Computed values

BaVN₂ (space group Cmce) by r²SCAN -> bulk modulus 94 GPa
HfZr₂Ni₄Bi₄ (space group I4̄2m) by r²SCAN -> bulk modulus 105 GPa
Mg₅MnS₆ (space group C2/m) by r²SCAN -> bulk modulus 81 GPa
Ba2TmInSe5 (space group Cmc21) by r2SCAN+rVV10 -> bulk modulus 41 GPa
Ba₂Mg₆Si₃ (space group P6̄2m) by r²SCAN -> bulk modulus 43 GPa
Mg8Rh2Ga (space group C2/m) by r²SCAN -> bulk modulus 61 GPa
CuHgSI (space group Pna2₁) by r2SCAN+rVV10 -> bulk modulus 40 GPa
Sr₃Ag₂Au₄ (space group C2/m) by r²SCAN -> bulk modulus 51 GPa
V2MnGa (space group Immm) by r²SCAN -> bulk modulus 102 GPa
Y₄Ru₃Rh (space group Pmmm) by r²SCAN -> bulk modulus 119 GPa
W₂Al₃Ge (space group P1) by r²SCAN -> bulk modulus 181 GPa
yttrium monosilicide (space group Cmcm) by r²SCAN -> bulk modulus 89 GPa
silver bismuth selenide (space group P3̄m1) by r2SCAN+rVV10 -> bulk modulus 65 GPa
Zr₂CoB₆ (space group Pbam) by r²SCAN -> bulk modulus 236 GPa
ThCu4Al8 (space group I4/mmm) by r²SCAN -> bulk modulus 115 GPa
BaAg₂Ga₂ (space group I4/mmm) by r²SCAN -> bulk modulus 56 GPa